Simulation summary

We ran HSE06 on orthorhombic SbBr3 [Pnma] and found that its computed bandgap energy is 3.79 eV.
When a (01-1) slab of triclinic zirconium titanium oxide ZrTi7O16 [P1] is calculated with r2SCAN, the surface formation energy is 1.15 J/m².